First-principles data

Within OFR2, the (101) surface plane of TaCu₅ (P4/mmm) (film thickness 10.5 Å) is found to have a density of states within about 0.2 eV of the Fermi level of 0.462 states/eV per atom.
Within DFT (PBEsol), Sb on the B site in magnesium boron nitride (P6₃/mmc) (substitution level 1/6) is found to have a substitution energy of 4.49 eV.
The (100) surface plane of CaMgSb₂ (Pmmn) (film thickness 10.9 Å) was studied in r2SCAN+D3(BJ), where its work function equals 4.09 eV.
Within sX-LDA, Pb₂Sn₂SeTe₂S (Pm) (remark: doubtful: the gap is so narrow that the bands may be crossed or inverted) is found to have a theoretical band gap of 0.10 eV.
The (101̄1) surface plane of omega-titanium (film thickness 20.5 Å) was studied in DFT (PBEsol), where its surface energy equals 2.21 J/m2. When Ti (phase not stated) is measured, the mean surface energy is 1.69 J/m² (at melting point).
Within DFT (r2SCAN), the (010) surface plane of RbLiCdS₂ (C2/m) (film thickness 4.2 Å) is found to have a theoretical smallest direct gap of 2.868 eV.
Within DFT (r2SCAN), the (100) surface plane of WRh₃ (Pmmn) (film thickness 8.6 Å) is found to have a mean distance to the nearest neighbour of 2.575 Å, a distance between the film's outermost nuclei of 6.550 Å and a shortest distance between two atoms of 2.526 Å.
CsKNaUCl₆ (F4̄3m) was studied in PBEsol+SOC, where its largest spin moment on one atom equals 2.470 μB and its largest orbital moment on one atom, in size equals 4.368 μB.
Within BEEF-vdW, Hf on the Zn site in chalcopyrite zinc silicon arsenide (I4̄2d) (doped with 10% hafnium) is found to have a net spin moment of the cell of 1.926 μB and a largest spin moment on one atom of 0.747 μB.
HfZrTa₂Te₈ (P3̄m1) was studied in rVV10, where its density of states within about 0.4 eV of the Fermi level equals 0.502 states/eV per atom.
The (11-20) surface of MgPb3SnS5 (R3m) (4.0 Å film) was studied in DFT (PBEsol), where its surface energy equals 0.24 J/m2.
Within PET-OMat-S (machine-learned potential), the (11-20) surface of Ir3RhCo4 (R3m) (5.3 Å film) is found to have a surface energy of 2.47 J/m2.
ZrTi3Fe4 (P4/mmm) was studied in r2SCAN-L (remark: doubtful), where its density of states within about 0.4 eV of the Fermi level equals 0.523 states/eV per atom.
Within DFT (PBEsol), Cu on the Au site in Lu₂Au₂In (P4/mbm) (substitution level 1/12) is found to have a density of states within about 0.4 eV of the Fermi level of 0.535 states/eV per atom.
Bi substituting for Sb in Sr2Rh5Sb4 (Fmmm) (1 in 12) was studied in hybrid DFT (HSE06), where its density of states within about 0.4 eV of the Fermi level equals 0.407 states/eV per atom.
A neutral Cr vacancy in Cr₃GaTiSe₈ (R3m) (26-atom supercell, referenced to the pure elements) was studied in DFT (PBEsol), where its formation energy equals 2.68 eV.
In substituting for Zr in Pb3Zr2TiO9 (Cm) (1 in 6) was studied in hybrid DFT (HSE06), where its theoretical widest gap near the Fermi level equals 3.482 eV and its theoretical gap between filled and empty levels equals 0.000 eV.
The (101) surface plane of AuAg₂S₂ (I4/mmm) (film thickness 10.8 Å) was studied in hybrid DFT (HSE06), where its density of states within about 0.2 eV of the Fermi level equals 0.232 states/eV per atom.
Within DFT (r2SCAN), TaNbPt4Al10 (Cmmm) is found to have a density of states within about 0.4 eV of the Fermi level of 0.369 states/eV per atom.
A Ta substitutional in germanium (P3̄m1) (substitution level 1/36) was studied in AM05 (remark: doubtful: it includes the strain energy of another functional's geometry), where its substitution energy equals 3.06 eV.
Within DFT (r2SCAN), Pb on the In site in InSn₃ (I4/mmm) (substitution level 1/8) (remark: doubtful) is found to have a density of states within about 0.4 eV of the Fermi level of 0.458 states/eV per atom.
Within DFT (r2SCAN), Lu on the Ca site in calcium tungsten oxide (C2/c) (substitution level 1/4) (remark: doubtful) is found to have a theoretical widest gap near the Fermi level of 3.757 eV.
Neutral O at an interstitial site in Ca₂Pt₇GaP₃ (I4̄m2) (26-atom supercell, referenced to the pure elements) was studied in MACE-MPA-0 (machine-learned potential), where its formation energy equals -1.75 eV.
Ag on the Si site (site 2 of 3) in silicon dioxide (C2/m) (substitution level 1/12) was studied in DFT (PBEsol), where its substitution energy equals 11.99 eV.